Computed values

When trigonal Se (space group P3₂21, No. 154) (ε_[112̄0] = -1.5%, uniaxial) is calculated with revPBE+D3, the lowest optical phonon at the zone centre (negative if imaginary) is 110.7 cm⁻¹.